{"compound": "MgPbSr₂Te₄", "space_group": "#10", "method": "PET-OMAD-S (machine-learned potential)", "remark": "without LO-TO splitting", "highest zone-center phonon [cm-1]": 177}